Within PET-OMAD-S (machine-learned potential), Al₂AsBi (110) [I4̄2d, tetragonal] (10.6 Å thick film) is found to have a surface energy of 0.56 J/m^2.
Cr₅Al (110) [P4/mmm, tetragonal] (4.1 Å thick film) was studied in r²SCAN (remark: doubtful), where its surface energy equals 2.22 J/m^2.
Within HSEsol, SrCu₂AsSb (100) [P4/nmm, tetragonal] (6.6 Å thick film) (remark: doubtful: it includes the strain energy of another functional's geometry) is found to have a surface energy of 0.80 J/m^2.
Hf₂Pt₂InSb (110) [I4̄2d, tetragonal] (4.5 Å thick film) was studied in PET-OMat-S+D3(BJ) (machine-learned potential), where its surface energy equals 1.86 J/m^2.
WNi₃Zn₂ (101) [P4/mmm, tetragonal] (5.1 Å thick film) was studied in r2SCAN+SOC (remark: doubtful: it includes the strain energy of another functional's geometry), where its surface energy equals 2.34 J/m^2.
Within PET-MAD-S 1.6 (machine-learned potential), Ca₂Ag₆Zn (101̄0) [P3̄m1, trigonal] (10.1 Å thick film) is found to have a surface energy of 0.81 J/m^2.
gamma-tellurium(IV) oxide (100) (10.7 Å thick film) was studied in LDA (remark: doubtful: it includes the strain energy of another functional's geometry), where its surface energy equals 0.74 J/m^2.
Within HISS, Ta₆W₅Mo (010) [Immm, orthorhombic] (6.8 Å thick film) (remark: doubtful: it includes the strain energy of another functional's geometry) is found to have a surface energy of 3.47 J/m^2.
Within PET-OMAD-S (machine-learned potential), tantalum monophosphide (100) [I4₁md, tetragonal] (9.9 Å thick film) is found to have a surface energy of 2.94 J/m^2.
Within HSE06, Sr₄SbBr₅ (100) [C2/m, monoclinic] (9.2 Å thick film) is found to have a surface energy of 0.14 J/m^2.
Within PBEsol, the (100) surface of BaCaCuO3 [C2/m] (18.6 Å film) is found to have a surface energy of 0.57 J/m^2.
Nb₅Ge (010) [Cmmm, orthorhombic] (13.5 Å thick film) was studied in HSE06 (remark: doubtful: it includes the strain energy of another functional's geometry), where its surface energy equals 2.80 J/m^2.
Hf₃Pd₅ (110) [P4/mmm, tetragonal] (9.6 Å thick film) was studied in PBEsol, where its surface energy equals 1.72 J/m^2.
Within r2SCAN+D3(BJ), Cd₂HgS₂Se (010) [Imm2, orthorhombic] (8.4 Å thick film) is found to have a surface energy of 0.45 J/m^2.
Within HISS+SOC, lutetium orthoniobate (001) [C2/m, monoclinic] (6.7 Å thick film) (remark: doubtful: it includes the strain energy of another functional's geometry) is found to have a surface energy of 1.17 J/m^2.
The (100) surface of Ag8Cu [C2/m] (8.7 Å film) was studied in EAM (force field), where its surface energy equals 0.99 J/m^2.
Within PBEsol, the (110) surface of Nb5W3 [P4/mmm] (9.1 Å film) is found to have a surface energy of 2.77 J/m^2.
Within LDA, Cd₂STe (010) [Pmc2₁, orthorhombic] (22.5 Å thick film) (remark: doubtful: it includes the strain energy of another functional's geometry) is found to have a surface energy of 0.41 J/m^2.
Ti₂TaFe (110) [P4/mmm, tetragonal] (6.3 Å thick film) was studied in BEEF-vdW (remark: doubtful: it includes the strain energy of another functional's geometry), where its surface energy equals 2.28 J/m^2.
Within PBEsol, the (010) surface of YIr2B2 [Fddd] (6.9 Å film) is found to have a surface energy of 2.15 J/m^2.
Sc₃Se (001) [Cmcm, orthorhombic] (8.5 Å thick film) was studied in PBEsol, where its surface energy equals 1.55 J/m^2.
Within r2SCAN+SOC, Ti₅InBi₂ (100) [I4/mcm, tetragonal] (10.6 Å thick film) (remark: doubtful: it includes the strain energy of another functional's geometry) is found to have a surface energy of 1.34 J/m^2.
BaBe₂N₂ (101) [I4/mcm, tetragonal] (9.3 Å thick film) was studied in PBEsol+D3(BJ) (remark: doubtful: it includes the strain energy of another functional's geometry), where its surface energy equals 1.61 J/m^2.
Within PBEsol, Rh₂Pt₃ (110) [I4/mmm, tetragonal] (3.9 Å thick film) is found to have a surface energy of 2.44 J/m^2.
stannous selenide (110) [I4/m, tetragonal] (12.1 Å thick film) was studied in PET-OMat-S (machine-learned potential), where its surface energy equals 0.06 J/m^2.
LaRu₂GeP (100) [I4mm, tetragonal] (8.3 Å thick film) was studied in SG4 (remark: doubtful: it includes the strain energy of another functional's geometry), where its surface energy equals 1.97 J/m^2.
Within PBEsol, hexagonal yttrium disilicide (101̄1) (10.4 Å thick film) is found to have a surface energy of 0.75 J/m^2.
Ta₂Nb₄CN₅ (100) [C2/m, monoclinic] (11.3 Å thick film) was studied in PET-OMAD-S (machine-learned potential), where its surface energy equals 2.28 J/m^2.
Zr₂ZnIn (100) [I4/mmm, tetragonal] (8.7 Å thick film) was studied in PET-OMat-S (machine-learned potential), where its surface energy equals 1.29 J/m^2.
Within PBEsol, Pd₃Se₂ (100) [Cmcm, orthorhombic] (3.6 Å thick film) is found to have a surface energy of 0.37 J/m^2.
The (100) surface of CsRbSb2S4 [C2] (15.8 Å film) was studied in optPBE-vdW (remark: doubtful: it includes the strain energy of another functional's geometry), where its surface energy equals 0.28 J/m^2.
Within PET-OMat-S (machine-learned potential), the (010) surface of SrRh2B2 [Fddd] (9.3 Å film) is found to have a surface energy of 1.30 J/m^2.